hexagonal boron nitride, B-C pair ($\mathrm{B_{N}}$–$\mathrm{C_{N}}$), at the measured lattice, charge 0, spin 1/2, about C1 symmetry, nucleus: B with 3 B at 1.59 to 1.76 Å and 1 C at 1.87 Å, part of the defect and with the most spin; DD-PBE0 on HSE06 geometries; isotropic ¹¹B hyperfine coupling a: 15.5 MHz; axial ¹¹B hyperfine coupling b (A∥ = a + 2b): 27.2 MHz; quadrupole coupling eQVzz/h of ¹¹B: -3.77 MHz; net spin on the atom (in its Voronoi cell): 0.393 electrons